ωB97M-V//PBE0-D3(BJ) gives the gas-phase reaction Ag(C5Me5) → Ag + C5Me5 (remark: not checked against measurements) a Gibbs energy of reaction at 500 K and 1 bar of 47 kJ/mol and a Gibbs energy of reaction at 700 K and 1 bar of 22 kJ/mol.